Computed values

crystal; case; functional; remark; result
bare monoclinic HfO2(001); "C atom (in C4H10AlO; bonded to H, O and 2 C) of reacted AlMe2(OiPr) (split into C4H10AlO (on Hf and O) and CH3 (on Hf)), coverage 0.95 per nm²"; PBEsol ΔSCF on r2SCAN+rVV10 geometries; "its lab check passed, but had no case like this; the surface is metastable, as it has a lower form; other products may be lower"; C 1s BE (vs. E_vac of the adsorbate-free surface, one-point calibration to experiment) 291.97 eV
α-cristobalite SiO2(101) with 4.9 Q³ silanols/nm²; "C atom (in C3H9O4Si; bonded to 3 H and C) of the adsorbed product of the step O-SiHMe(OEt)* + O3 → O-SiH(OEt)(OOOMe)* (earlier: SiHMe(OEt)2 binds at O-H and loses OEt as EtOH), coverage 0.61 per nm²"; r2SCAN ΔSCF on r2SCAN+rVV10 geometries; "its lab check passed, but had no case like this; the product may have lower forms"; C 1s BE (vs. E_vac of the adsorbate-free surface, one-point calibration to experiment) 290.48 eV
bare Ge(100), with buckled dimers (p(2×2)); C atom (bonded to 2 H, C and S) of intact adsorbed BuSH, coverage 0.78 per nm²; HSE06 ΔSCF on r2SCAN+rVV10 geometries; "its lab check passed, but had no case like this; less sure, as electrons probably drifted into a level that the hole pulls down"; C 1s BE (vs. E_vac of the adsorbate-free surface, one-point calibration to experiment) 290.41 eV
(0001) surface of β-Si3N4 with OH and NH coverages of 6.0 and 6.0 nm⁻²; "C atom (bonded to 2 H, C and Al; C-C 1.53 Å, C-Al 2.00 Å) of intact adsorbed AlEt3, coverage 0.67 per nm²"; r2SCAN ΔSCF on r2SCAN+rVV10 geometries; "its lab check passed, but had no case like this; the surface is metastable, as it has a lower form"; C 1s BE (vs. E_vac of the adsorbate-free surface, one-point calibration to experiment) 288.63 eV
bare monoclinic ZrO2(-111); "C atom (bonded to 3 H and N; one of 3 alike) of intact adsorbed NMe3, coverage 0.75 per nm²"; r2SCAN ΔSCF on r2SCAN+rVV10 geometries; its lab check passed, but had no case like this; C 1s BE (vs. E_vac of the adsorbate-free surface, one-point calibration to experiment) 291.13 eV
bare alpha-Al2O3 (0001); "C atom (bonded to 3 H and O; one of 4 alike) of intact adsorbed Ti(OMe)4, coverage 0.73 per nm²"; r2SCAN ΔSCF on r2SCAN+rVV10 geometries; its lab check passed, but had no case like this; C 1s BE (vs. E_vac of the adsorbate-free surface, one-point calibration to experiment) 291.74 eV
bare wurtzite ZnO(10-10); "C atom (in C2H6N; bonded to 3 H and N; one of 2 alike) of the adsorbed product of the step Zr(NMe2)4 → Zr(NMe2)3* + NMe2*, coverage 0.75 per nm²"; HSE06 ΔSCF on r2SCAN+rVV10 geometries; "its lab check passed, but had no case like this; the product may have lower forms"; C 1s BE (vs. E_vac of the adsorbate-free surface, one-point calibration to experiment) 290.22 eV
clean 4H-SiC(11-20) surface; "surface C atom (bonded to 3 Si, and to C of the adsorbate; 0.1 Å above the adsorbate-free surface's top heavy atom) beside intact adsorbed acetic acid, coverage 0.93 per nm²"; PBEsol ΔSCF on r2SCAN+rVV10 geometries; at best metastable, as a reacted form is lower; "C 1s BE (vs. E_vac of the adsorbate-free surface, one-point calibration to experiment) 289.21 eV; ΔBE(C 1s) vs. the substrate peak 1.11 eV"
hydrogen-passivated Si(100)-2×1 surface with a single H on every dimer atom; "C atom (in C4H10O2Sb; bonded to 2 H, O and C; one of 2 alike) of the adsorbed product of the step Si-H* + Sb(OEt)3 → Si-Sb(OEt)2* + EtOH, coverage 0.85 per nm²"; HSE06 ΔSCF on r2SCAN+rVV10 geometries; "its lab check passed, but had no case like this; the product may have lower forms; less sure, as electrons probably drifted into a level that the hole pulls down"; C 1s BE (vs. E_vac of the adsorbate-free surface, one-point calibration to experiment) 290.53 eV
bare TiO2 anatase (101) surface; C atom (bonded to 2 H, C and S) of intact adsorbed BuSH, coverage 0.86 per nm²; HSE06 ΔSCF on r2SCAN+rVV10 geometries; its lab check passed, but had no case like this; C 1s BE (vs. E_vac of the adsorbate-free surface, one-point calibration to experiment) 290.98 eV
bare GaN(10-10); "C atom (bonded to 3 H and C; C-C 1.53 Å; one of 3 alike) of intact adsorbed SiH3(NiPr2), coverage 1.01 per nm²"; HSE06 ΔSCF on r2SCAN+rVV10 geometries; "its lab check passed, but had no case like this; at best metastable, as a reacted form is lower"; C 1s BE (vs. E_vac of the adsorbate-free surface, one-point calibration to experiment) 290.54 eV
bare Ru(0001); "C atom (bonded to H, 2 C and Co, and to Ru of the surface; one of 4 alike) of intact adsorbed CoCp2, coverage 0.99 per nm²"; PBEsol ΔSCF on r2SCAN+rVV10 geometries; "its lab check passed, but had no case like this; may be in another magnetic state"; E_B(C 1s) (E_F = 0, calibrated to one experimental line) 284.82 eV